Simulation summary

Q: What does harmonic transition-state theory on RPBE//rev-vdW-DF2 give for the reaction Ni(iPr-dad)2* → Ni(iPr-dad)* + iPr-dad* on Al/Ni-terminated NiAl(110) precovered with 1.8 CH3CH(CH2)CH3 per nm² (1.64 nm² cell, iPr-dad: 1,4-diisopropyl-1,4-diazabutadiene) (remark: any barrier to entering the layer is left out; DFT didn't follow the whole path; may be too fast, as any rise to the separated fragments isn't counted)?
A: The log10 of the reaction probability per collision from the gas (300 °C, if the layer doesn't block it) is -39.6.

Task: estimate the r2SCAN result for an O atom (bonded to 1 Ga and 3 Zn; 3.23 Å from the defect) at interstitial H (charge +1; as a hydroxyl; nearest metals Ga at 2.4 Å, Ga at 2.6 Å, Ga at 2.8 Å, In at 3.1 Å and Zn at 3.1 Å) in amorphous indium gallium zinc oxide with an atomic ratio of In:Ga:Zn = 2:1:1 (remark: such values missed their lab check; a learned potential made the glass).
Answer: quadrupole coupling C_Q of ¹⁷O 2.56 MHz and field-gradient asymmetry η 0.50

Q: What does HSE06 (partly with r2SCAN force constants) + T-matrix and Boltzmann transport give for aluminum substituting for tin (AlSn) in rutile stannic oxide (P42/mnm, No. 136) (uncharged, spin moment 1 μB per defect, 1e20 defects per cm³, 300 K, single-mode relaxation time approximation) (remark: the same calculation in r2SCAN missed its lab check; leaves out scattering by the defect's spin or reorientation)?
A: The phonon frequency (below which 50% of the heat is carried) is 2.6 THz and the phonon mean free path (below which 50% of the heat is carried) is 66 nm.

Task: estimate the r2SCAN result for an O atom (bonded to 2 Ga and 1 Zn; 3.24 Å from the defect) at an O vacancy (charge +2; the missing O was bonded to 2 Ga and 1 Zn; nearest metals Ga at 1.8 Å, Zn at 2.4 Å, Ga at 2.5 Å, Ga at 3.2 Å and Ga at 3.5 Å) in amorphous Ga-Zn oxide (Ga:Zn = 5:1) (remark: not checked against measurements; a learned potential made the glass; without the cell's charged background, about 0.2 eV higher per unit of positive charge; with the core hole its sign may differ).
Answer: initial-state O 1s binding-energy shift (relative to its element's mean in the defect-free film) 0.01 eV and initial-state O 1s binding-energy shift (relative to the same atom without the defect) 0.33 eV

Q: What does RPBE give for Zr on Si's site near Si on Co's site in cobalt disilicide (Fm-3m, No. 225) (remark: not checked against measurements)?
A: The formation energy relative to that of off-center Zr on Co's site is -0.35 eV.

Q: What does harmonic transition-state theory on rev-vdW-DF2 give for the Si2H6* → SiH3SiH2* + H* step on Si-terminated NiSi2(111) at a CH2CHCH2 precoverage of 5.2 nm⁻² (A = 1.15 nm²) (remark: this method missed its lab check on clean surfaces' barriers; the surface itself rearranges; the layer rearranges into a higher form than its reference, and a lower one may exist; the layer has a lower arrangement that the search missed; counts from the reactant's rearranged layer; the search may have missed a lower arrangement of the layer)?
A: The log10 of the backward rate constant in s⁻¹ (300 °C, per site at unit coverages) is -0.4.

Task: estimate the optB86b-vdW on r2SCAN geometries result for Cu migration by the vacancy mechanism in OsAl (Pm-3m) (on Os's site, paired with a vacancy of Os) (remark: the same calculation in r2SCAN missed its lab check; an upper bound).
Answer: activation energy of diffusion at a fixed vacancy concentration 2.71 eV

Task: estimate the HSE06 result for the complex formed by lithium substituting for aluminum and calcium substituting for aluminum (LiAl–CaAl) in wurtzite aluminum nitride (lowest-energy structure taken separately for each charge) (remark: not checked against measurements).
Answer: relaxation volume (charge -2, Fermi level at the valence band top) 15.3 Å³, relaxation volume (charge -2, Fermi level at the conduction band bottom) 1.3 Å³, slope of the formation energy with tensile biaxial strain in the (001) plane (charge -2, Fermi level at the valence band top) -620 meV/%, slope of the formation energy with tensile strain under uniaxial stress along [100] (charge -2, Fermi level at the valence band top, minimum over orientations) -222 meV/% and slope of the formation energy with tensile strain under uniaxial stress along [100] (charge -2, Fermi level at the valence band top, maximum over orientations) -217 meV/%

Task: estimate the r2SCAN+rVV10 result for a shorted capacitor of tetragonal (P4mm) PbZr0.5Ti0.5O3 (001) between V(001) electrodes (17 cation planes thick, ending in (Zr,Ti)O2, ordered alloy, bcc V strained to fit the film, abrupt single-domain model, planes counted from the interface that the polarization points away from) (remark: not checked against measurements; the electrode is strained by up to 5.3%).
Answer: density of states at the Fermi level in cation plane 1 0.19 per eV per cation, density of states at the Fermi level in cation plane 2 0.0043 per eV per cation, density of states at the Fermi level in cation plane 3 0.026 per eV per cation, density of states at the Fermi level in cation plane 4 0.00099 per eV per cation, density of states at the Fermi level in cation plane 5 0.030 per eV per cation and density of states at the Fermi level in cation plane 6 0.0015 per eV per cation

Task: estimate the ωB97X-D3(BJ) result for the gas-phase protonolysis TS for Al(CH3)3 + CH3SH → Al(CH3S)(CH3)2 + CH4 (on the singlet potential energy surface).
Answer: magnitude of the imaginary frequency 1156 cm-1, Al-H distance (additional bond between the two reactants) 1.84 Å, Al-H Mayer bond order (additional bond between the two reactants) 0.14 and total Hirshfeld charge on the first reactant's atoms -0.07 e

Q: What does PBEsol ΔSCF on r2SCAN+rVV10 geometries give for an Al atom (in CH3AlCl; bonded to C and Cl, and to 3 O of the surface) of the adsorbed product of the step O-H* + AlMe2Cl → O-AlMeCl* + CH4 on amorphous Ta2O5 bearing 4.7 OH groups per square nanometer (surface coverage 0.79 nm⁻²) (remark: its lab check passed, but had no case like this; one small patch, and a learned potential made the glass; the surface is metastable, as it has a lower form; its calibration, in a metal, may not carry over; the product may have lower forms)?
A: The core-level Al 2p3/2 binding energy (from the vacuum level of the adsorbate-free surface, calibrated to one measured line) is 78.29 eV.

Q: What does ωB97M-V/SMD//B3LYP-D4 give for the GeF3-OSi(OH)3 + HF2⁻ reaction in water (Ge–O bond breaking, Ge silicate cluster model) (with 3 extra explicit water molecules and 1 M etchant, via an associative route) (remark: this method missed its lab check; the change with temperature is unreliable)?
A: The Gibbs energy barrier at 80 °C (largest rise from the reactants or any minimum reached first) is 36.4 kJ/mol and the log10 of the Eyring rate per bond in s⁻¹ (80 °C, 1 mol/L of etchant) is 7.5.